Calculated properties

* KLiO (#64): r2SCAN formation energy per atom -1.57 eV/atom
* YScSb$_{2}$ (#166): r2SCAN formation energy per atom -1.25 eV/atom
* KGe$_{2}$Br$_{5}$ (#140): r2SCAN+rVV10 formation energy per atom -0.94 eV/atom
* CsSbO2 (Pbcm): r2SCAN+rVV10 formation energy per atom -1.66 eV/atom
* HfTa2 (P-3m1): r2SCAN formation energy per atom 0.09 eV/atom
* La$_{2}$NCl$_{3}$ (#72): r2SCAN formation energy per atom -2.55 eV/atom
* CsBa2I4Cl (I4/mcm): r2SCAN+rVV10 formation energy per atom -2.16 eV/atom
* antifluorite dimagnesium stannide: r2SCAN formation energy per atom -0.26 eV/atom [measured: formation enthalpy = -76.57 kJ/mol (antifluorite, 300 K)]